Calculated properties

formula; space group; case; functional; remark; result
beta-Ga2O3; C2/m; C–vacancy pair moving on the O sublattice, path: the lowest for long-range travel along one line, charge 0; PBEsol; not checked against measurements; migration barrier 2.57 eV
HfSi2; Cmcm; native Si interstitial; PBEsol; the same calculation in r2SCAN missed its lab check on diffusion in compounds; "activation energy for migration along [100] 0.81 eV; sum of defect formation energy and migration barrier along a, stoichiometric crystal at 300 °C 4.30 eV; migration energy Em (∥ b) 1.34 eV; total diffusion barrier along the b axis including defect formation, at stoichiometry and 300 °C 4.83 eV; migration barrier along c 0.87 eV; c-axis diffusion activation energy Q, E_f + Em, stoichiometric composition at 300 °C 4.36 eV"
MgO; Fm-3m; Al migration by the vacancy mechanism, path: the lowest for long-range travel, on Mg's site, paired with a vacancy of Mg, charge -1; HSE06; not checked against measurements; migration barrier 2.24 eV
rock-salt TiC; -; O–vacancy pair moving on the C sublattice, path: the lowest for long-range travel; RPBE; not checked against measurements; migration barrier 3.00 eV
Al3Ir; P6_3/mmc; native Ir interstitial; r2SCAN; "this method missed its lab check on diffusion in compounds; a lower path may exist; may depend on the cell's size; may not be converged with the cell's size; the crystal distorts easily, so it may depend on the cell"; "in-plane migration energy Em (⊥ c) 1.03 eV; migration barrier along c 2.35 eV; migration energy along c, referenced to the lowest-energy metastable state on the migration path 1.94 eV"
diffusion of the interstitial O in bulk CsCl-type RhAl; -; -; RPBE; not checked against measurements; migration energy 0.38 eV
Ti5Si3; P6_3/mcm; vacancy-mediated Cu diffusion, Ti-site substitutional–vacancy pair, vacancy also on the Ti site; PBEsol on r2SCAN geometries; "not checked against measurements; activation energies built on it missed their lab check"; "migration barrier Em (∥ [001]) 2.42 eV; upper bound on the 3D migration barrier 2.72 eV; peak energy of the highest impurity–vacancy exchange step, measured from the most strongly bound impurity–vacancy pair 1.38 eV"
Al3Zr; I4/mmm; Zr_Al-V_Al pair, D0_23 structure; PBEsol; "the same calculation in r2SCAN missed its lab check on diffusion in compounds; may not be converged with the cell's size"; "migration barrier along c 2.23 eV; c-axis diffusion activation energy Q, E_f + Em, stoichiometric composition at 300 °C 5.33 eV"
Si(ads) on the MnP-type NiSi(010) surface (Ni/Si termination); -; ideal, unreconstructed surface; PBEsol; "the same calculation in r2SCAN missed its lab check on pure metals' adatoms; its lowest form is Si on Ni's site plus Ni adatom; this ideal face wouldn't be stable in equilibrium"; "migration energy Em for motion along [100] 0.73 eV; energy barrier for migration parallel to [100] from the lowest metastable minimum on the path 0.46 eV; hopping barrier across [100] 0.99 eV; TS energy across [100] relative to the unreconstructed defect 0.73 eV"
wurtzite AlN; P63mc; W migration by the interstitial mechanism, path: the lowest for long-range travel within one plane, charge +2; r2SCAN; not checked against measurements; "migration barrier 1.91 eV; migration volume (positive if pressure raises the barrier) 6.7 Å³"
HfO2; Pca2_1; migration of the Mo interstitial, path: the lowest for long-range travel along one line, charge +2; HSE06; "a change of spin could lower the barrier; not checked against measurements"; migration barrier 3.22 eV
wurtzite GaN; -; migration of the Be interstitial, path: the lowest for long-range travel within one plane, charge +2; HSE06; not checked against measurements; migration barrier 0.82 eV
Pt2Al3; P-3m1; Pt vacancy; RPBE; the same calculation in r2SCAN missed its lab check on diffusion in compounds; "in-plane migration energy Em (⊥ c) 2.34 eV; sum of defect formation energy and basal-plane migration barrier, stoichiometric crystal at 300 °C 3.74 eV"
the Si adatom on Si-terminated C40 VSi2(10-12); -; ideal cut, lowest-energy termination; PBEsol; "the same calculation in r2SCAN missed its lab check on pure metals' adatoms; a lower path may exist; uses lower magnetic states in which it wasn't relaxed; this ideal face wouldn't be stable in equilibrium"; "hopping barrier across [010] 1.17 eV; energy barrier for migration transverse to [010] from the lowest metastable minimum on the path 1.17 eV"
MoC; P-6m2; Mo vacancy hopping, native-atom diffusion, not impurity diffusion; optB86b-vdW on r2SCAN geometries; "not checked against measurements; activation energies built on it missed their lab check"; migration barrier in all three dimensions 3.16 eV
diffusion of the Si vacancy along the (131) twin boundary in C54 TiSi2; -; a shortest, c longest; r2SCAN; not checked against measurements; "ΔEm ([10-1]) 1.13 eV; migration energy in the plane, orthogonal to [10-1] 1.32 eV; lowest-direction migration energy relative to bulk 0.74 eV; migration barrier in the easiest direction minus the bulk's, plus the segregation energy -0.55 eV"
diffusion of the Al vacancy along the coincidence interface of RuAl(110) with Ta-terminated WC-type TaN(0001); -; matched at 6:10 surface cells, rotated by 24.7°, TaN strained by 1.6% and -0.5%; PBEsol; "the same calculation in r2SCAN missed its lab check; an idealized interface"; "ΔEm ([001]) 2.85 eV; ΔEm ([1-10]) 2.85 eV"
4H-SiC; P63mc; Fe migration by the interstitial mechanism, path: the lowest for long-range travel within one plane, charge 0; PBEsol; not checked against measurements; migration barrier 2.17 eV
diamond cubic Si; -; migration of the In interstitial, path: the lowest for long-range travel, charge +1; r2SCAN; -; migration barrier 0.98 eV
bixbyite In2O3; Ia-3; Zn–vacancy pair moving on the In sublattice, path: the lowest for long-range travel, charge -4; HSE06; "the pair may not be bound; not checked against measurements"; migration barrier 1.98 eV
Nb vacancy on Al-terminated D022 Al3Nb(110); -; unreconstructed surface, lowest-energy termination; RPBE; "the same calculation in r2SCAN missed its lab check on pure metals' adatoms; a lower path may exist"; "migration energy Em for motion along [-110] 4.15 eV; diffusion activation energy Q = E_f + Em along [-110], stoichiometric crystal at 300 °C 6.29 eV; hopping barrier across [-110] 4.15 eV; diffusion activation energy Q = E_f + Em across [-110], stoichiometric crystal at 300 °C 6.29 eV"
Zr(ads) on the CuAl2-type Zr2Si(211) surface (Si/Zr termination); -; unreconstructed surface, lowest-energy termination; PBEsol; "the same calculation in r2SCAN missed its lab check on pure metals' adatoms; a lower path may exist; uses lower magnetic states in which it wasn't relaxed; this ideal face wouldn't be stable in equilibrium"; "hopping barrier across [-111] 1.72 eV; diffusion activation energy Q = E_f + Em across [-111], stoichiometric crystal at 300 °C 2.70 eV"
TiB2; P6/mmm; W migration by the vacancy mechanism, on Ti's site, paired with a vacancy of Ti; r2SCAN; "not checked against measurements; activation energies built on it missed their lab check"; "migration barrier within the (001) plane 7.75 eV; upper bound on the 3D migration barrier 10.13 eV; peak energy of the highest impurity–vacancy exchange step, measured from the most strongly bound impurity–vacancy pair 7.75 eV"
NiAl; Pm-3m; vacancy-mediated Ag diffusion, Al-site substitutional–vacancy pair, vacancy also on the Al site; optB86b-vdW on r2SCAN geometries; "not checked against measurements; activation energies built on it missed their lab check"; "migration barrier in all three dimensions 2.14 eV; peak energy of the highest impurity–vacancy exchange step, measured from the most strongly bound impurity–vacancy pair 2.14 eV"
zinc-blende GaP; F-43m; Cu migration by the interstitial mechanism, path: the lowest for long-range travel, charge +1; HSE06; not checked against measurements; "migration barrier 0.45 eV; migration volume (positive if pressure raises the barrier) -0.8 Å³; dE_m/dε for in-plane biaxial strain, (001) plane (ε > 0 in tension) 5 meV/%; minimum strain derivative of the migration barrier over orientations, uniaxial stress along [110] (tensile strain positive) 2 meV/%; max. dE_m/dε over orientations (uniaxial stress ∥ [110], tensile ε > 0) 2 meV/%"
Mo adatom on Mo(110) (bcc); -; larger 126-site slab cell, bulk-terminated surface; RPBE; the same calculation in r2SCAN missed its lab check; "migration energy Em for motion along [001] 0.57 eV; hopping barrier across [001] 0.57 eV"
Au; Fm-3m; O migration by the interstitial mechanism, path: the lowest for long-range travel; r2SCAN; -; migration barrier 0.56 eV
tetragonal rutile SnO2; -; migration of the Na interstitial, path: the lowest for long-range travel along one line, charge +1; r2SCAN; not checked against measurements; "migration barrier 0.26 eV; migration volume (positive if pressure raises the barrier) 1.1 Å³; dE_m/dε for in-plane biaxial strain, (001) plane (ε > 0 in tension) -29 meV/%; strain coefficient of the migration energy under uniaxial tension along [100] -6 meV/%"
ZrN; Fm-3m; Ru migration by the vacancy mechanism, on N's site, paired with a vacancy of N; optB86b-vdW on r2SCAN geometries; "not checked against measurements; activation energies built on it missed their lab check"; "migration barrier in all three dimensions 3.11 eV; peak energy of the highest impurity–vacancy exchange step, measured from the most strongly bound impurity–vacancy pair 1.81 eV"
θ-TaN; P-6m2; H migration by the interstitial mechanism, path: the lowest for long-range travel along one line; RPBE; "a doubtful electronic state; not checked against measurements"; "migration barrier 1.65 eV; migration volume (positive if pressure raises the barrier) -0.2 Å³; dE_m/dε for in-plane biaxial strain, (001) plane (ε > 0 in tension) 88 meV/%; minimum strain derivative of the migration barrier over orientations, uniaxial stress along [100] (tensile strain positive) -2 meV/%; max. dE_m/dε over orientations (uniaxial stress ∥ [100], tensile ε > 0) 48 meV/%"
ZB GaAs; -; migration of the N interstitial, path: the lowest for long-range travel, charge 0; r2SCAN; -; migration barrier 1.20 eV
surface Y vacancy on Si/Y-terminated YSi(001) (CrB structure); -; ideal, unreconstructed surface; RPBE; "the same calculation in r2SCAN missed its lab check on pure metals' adatoms; a lower path may exist; this ideal face wouldn't be stable in equilibrium"; "hopping barrier across [100] 2.61 eV; diffusion activation energy Q = E_f + Em across [100], stoichiometric crystal at 300 °C 3.54 eV"